Crystal  System  Theory  Remark  Result
Si(100)-(2×1), with one H on each dimer atom  surface Si atom (bonded to 3 Si, and to C of the adsorbate; level with the adsorbate-free surface's top heavy atom) beside the adsorbed product of the step Si-H* + CoCp2 → Si-C5H5* + CoH(C5H5), coverage 0.85 per nm²  r2SCAN+rVV10  the product may have lower forms  minimum Si–Si bond length 2.36 Å; max. Si-Si bond distance 2.40 Å; bond length between surface Si and adsorbate C 1.93 Å
(100) surface of Si$_{0.5}$Ge$_{0.5}$ with each dimer capped by OH at silicon and H at germanium, the groups alternating sides along the row  surface Si atom (bonded to 2 Si and Ge, and to F of the adsorbate; 2.9 Å below the adsorbate-free surface's top heavy atom) beside reacted ClF3 (split into Cl (on Si) and 3 × F (on Si)), coverage 0.82 per nm²  r2SCAN+rVV10  one random arrangement of the alloy; other products may be lower  minimum Si–Si bond length 2.34 Å; max. Si-Si bond distance 2.40 Å; r(Si-Ge) 2.38 Å; bond length between surface Si and adsorbate F 1.62 Å